| crystal | symmetry | case | functional | remark | result |
|---|---|---|---|---|---|
| Se1 Te1 V1 | - | isolated sheet, 180°-twisted bilayer with Se in the hollow position | vdW-DF | - | largest on-site spin moment 0.986 μB |
| Cl1 Cr1 P1 | - | isolated sheet | r2SCAN+rVV10 | - | largest on-site spin moment 2.721 μB |
| GdScO3 | P-3m1 | 4 + 4 superlattice | DFT (PBE) | - | largest on-site spin moment 6.743 μB |
| Mn2 Ni2 S1 Se1 Te2 | No. 156 | superlattice with a 2 + 2 repeat | HSE03 | doubtful | largest on-site spin moment 4.314 μB |
| HfVO4 | I-4m2 | - | PBE+U | - | largest on-site spin moment 1.157 μB |
| Br3 Cs2 I3 V2 | No. 187 | superlattice with a 1 + 1 repeat | r2SCAN+rVV10 | - | largest on-site spin moment 2.650 μB |
| Cu1 Ni1 Pt1 | No. 156 | - | DFT (PBE) | - | largest on-site spin moment 0.568 μB |
| Ce1 Cu1 P2 Zn1 | No. 156 | - | DFT (PBE) | - | largest on-site spin moment 0.820 μB |
| Bi2 Mn1 Te4 | - | isolated sheet, bilayer, 180° twist, Te on top of Te | PBE+D3(BJ) | - | largest on-site spin moment 4.059 μB; adhesion energy between the two layers 0.237 J m-2 |
| Fe2CoNiB4 | Pmm2 | 1 + 1 superlattice | DFT (PBEsol) | - | largest on-site spin moment 0.720 μB |
| Co1 O2 | - | isolated sheet | LDA+U | - | largest on-site spin moment 1.074 μB |
| C1 Gd1 | No. 225 | - | WC | - | largest on-site spin moment 6.904 μB |
| O8 Ti1 V2 W1 | No. 3 | superlattice with a 2 + 2 repeat | SCAN | - | largest on-site spin moment 1.823 μB |